DFT results

With MACE-MPA-0 (machine-learned potential), we obtain for a (10-10)-oriented surface of hexagonal Fe-Co-Pt compound FeCo4Pt (P6/mmm, hexagonal) (3.5 Å thick) a specific surface energy of 2.23 J m-2.

Calculations on LaRhAsF (P4/nmm) with DFT (r2SCAN) yield a heat of formation of -2.24 eV/atom.